An O atom (bonded to 1 Ga and 2 Zn; 2.98 Å from the defect) at interstitial H (charge -1; as H on metal; nearest metals Zn at 1.7 Å, Zn at 1.7 Å, Ga at 3.3 Å, Zn at 3.5 Å and In at 3.7 Å) in low-density a-InGaZnO<sub>4</sub> (ρ = 5.53 g/cm³) was studied in LAK on r2SCAN geometries (remark: such values missed their lab check; a learned potential made the glass; usually not the lowest form at this charge), where its quadrupole coupling C_Q of ¹⁷O equals 4.35 MHz.